Q: What does r2SCAN meta-GGA give for SrVO3Cl (Pnma) (at 600 K)?
A: The wavenumber below which vibrational modes carry 50% of the heat current is 141 cm^-1 and the wavenumber below which vibrational modes carry 90% of the heat current is 560 cm^-1.